Calculations on a Hf2CN(10-10) slab in #166 (3.7-Å-thick slab) with DFT-LDA yield a surface formation energy of 3.53 J/m2.

With GGA-PBE, we obtain for a rutile vanadium(IV) oxide(1 0 0) slab (9.1-Å-thick slab) (remark: doubtful: it includes the strain energy of another functional's geometry) a surface formation energy of 0.44 J/m2.

With GGA-PBEsol, we obtain for a HfIrSi2(0 1 0) slab in #31 (11.5-Å-thick slab) a work function φ of 3.79 eV.

Calculations on In3GaS4 in #8 with HSE06@PBE yield a calculated lowest direct bandgap of 1.538 eV.

With rev-vdW-DF2, we obtain for a two-dimensional crystal of hexagonal graphite (carbon) (1L) an energy of cleavage of 0.36 J/m2.

Calculations on a tantalum substitutional on hafnium (Ta(Hf)) (site 1 of 2) in Hf2Si3C5 in #8 (site fraction 1/6) with MACE-MPA-0 (machine-learned potential) yield a substitution energy of -0.70 eV.

Calculations on the (010) surface of HfZrN2 in C2/m (6.4 Å film) with PET-OMAD-S (machine-learned potential) yield a surface formation energy of 2.84 J/m2.

Calculations on an antimony substitutional on selenium (Sb(Se)) in Mg4TeSe3 in #215 (site fraction 1/12) with HSE06+D3(BJ) yield a calculated largest Eg near the Fermi energy of 1.206 eV, a calculated E_LUMO − E_HOMO of 0.633 eV, a total spin magnetic moment of the cell of 1 μB and a largest local spin magnetic moment μ_spin of 0.305 μB.

Calculations on InBAl2Sb3P in Amm2 with GGA-PBEsol yield an atomic volume of 24.9 Å^3/atom.

Calculations on a Mg2ZnO3(0 0 1) slab in #71 (17.9-Å-thick slab) with GGA-PBEsol yield an E_vac − E_CBM of 2.87 eV.

With optB86b-vdW, we obtain for neutral nitrogen in an interstitial position (N(i)) in Pt (platinum) in #225 (27-atom simulation cell) a DOS within ~0.4 eV of EF of 1.264 states/eV per atom.

Calculations on a GaAlB2N4(11-20) slab in #156 (7.2-Å-thick slab) with PET-MAD-S 1.6 (machine-learned potential) yield a surface formation energy of 0.88 J/m2.

Calculations on an indium substitutional on cadmium (In(Cd)) (next to 3 S and 1 Te) in Cd2STe in #156 (+3% biaxial strain in the (0001) plane (indexed on the ordered cell), 1 in 18) with GGA-PBEsol yield a substitution energy of 0.43 eV.

Calculations on In7Te10 in #155 with r²SCAN yield a heat of formation of -0.46 eV per atom.

With MACE-MPA-0 (machine-learned potential), we obtain for vacancy-ordered double perovskite cesium hexachlorohafnate an atomic volume of 34.9 Å^3/atom.

Calculations on a two-dimensional crystal of CoPI in #29 (1L) with rev-vdW-DF2 yield a DOS within ~0.2 eV of EF of 0.593 states/eV per atom.